Simulation summary

Calculations on Mn2Co4Si [R-3m] with r2SCAN meta-GGA (remark: the magnetic order is undecided) yield a magnetic moment per atom of 0.0 μ_B/atom.
Calculations on Ho2Fe2Sn2C [C2/m] (spin polarization neglected) with r2SCAN meta-GGA yield a crystallographic density D_x of 8.97 g/cc and a density of states at the Fermi level of 0.593 per eV per atom.